formula; symmetry; system; functional; volume [Å³ per atom]
ordered SnS₀.₂Te₀.₈; I4/mmm, #139; uniaxial strain ε = +0.75% along [001]; PET-OMAD-S (machine-learned potential); 29.8